WSe2 (P6_3/mmc), neutral interstitial Se (Se(i)), (0001) biaxial strain ε = -1.2%, 24-atom cell, W-rich limit / PBE+D3(BJ) / defect formation energy 5.3 eV
D023 ZrAl3, neutral vacancy on the Al sublattice (VAl) (site 3 of 3), 32-atom simulation cell, Zr-rich chemical potentials / r²SCAN (remark: doubtful: it includes the strain energy of another functional's geometry) / defect formation energy 1.1 eV